r2SCAN predicts that CaPdAl11 (space group C2/m) has a heat of formation of -0.20 eV atom⁻¹.

r2SCAN predicts that PdNa$_{2}$SeS (space group Cmc2$_{1}$) has a hole effective mass along [100] of 1.6 m₀, a m$_{h}$* (∥ c) of 1.7 m₀ and a b-axis hole effective mass of 3.2 m₀.